ordered Sn0.375Si0.125Ge0.5 (P-43m, No. 215) by GFN1-xTB (tight binding) => energy of mixing from SiGe and SnGe in the F-43m structure -22.79 meV/atom